DFT results

r2SCAN predicts that InAlSb2 (indium aluminum antimonide) (P3m1) (+1% equibiaxial strain in (0001)) has a cell volume per atom of 33 Å3/atom.
PBE gives Ga3B3N5As (Cm) (+0.8% uniaxial strain parallel to [100]) (remark: doubtful) a harmonic mean of the directional hole effective masses of 0.390 m0.
PBEsol gives NaBaSnBiO6 (F-43m) a formation energy from the elements of -1.6 eV/atom.
PBEsol gives HfTiO4 (hafnium titanium oxide) (C2/m) (uniaxially strained by +3% along [010], zero transverse strain) a mean NN distance of 1.946 Å, a shortest center-to-vertex distance in the Ti coordination polyhedron of 1.865 Å and a longest Ti bond length in the first coordination shell of 2.220 Å.
GW (G₀W₀@PBE) gives WMoO6 (tungsten molybdenum oxide) (Pmm2) (+1.5% uniaxial strain parallel to [001]) a theoretical lowest direct band-gap energy E_dir of 1.438 eV.
PBE+D3(BJ) predicts that In2SeS (R3m) has a single-crystal elastic constant C13 of 14.13 GPa, a single-crystal elastic constant C33 of 34.89 GPa and a single-crystal elastic constant C44 of 10.47 GPa.
PBE+D3(BJ) gives alpha-Sn (Fd-3m) (-0.8% uniaxial strain along [001]) a mean density of states in a window of roughly ±0.2 eV centred on EF of 0.062 states/eV per atom, an energy relative to the unstrained structure of 0.271 meV atom⁻¹ and an axial stress under uniaxial loading (tensile positive) of -0.308 GPa.
LDA gives GaAl3N4 (gallium aluminum nitride) (P3m1) (+0.8% uniaxial strain parallel to [0001]) a lowest zone-centre optic mode frequency (negative when imaginary) of 130.9 cm-1.